Calculated properties

We ran DFT (r2SCAN) on the V_Ga-H complex near the interface of SiO₂ on polar GaN faces (3.3 Å deep in GaN, interface 1, Ga-face (0001) GaN/SiO₂) (remark: one site in one model; the defect moves or rebonds away from this site; not checked against measurements) and found that its E_b,H (positive if bound) w.r.t. interstitial H 4.8 Å into GaN at E_F = E_V(GaN) is 1.81 eV.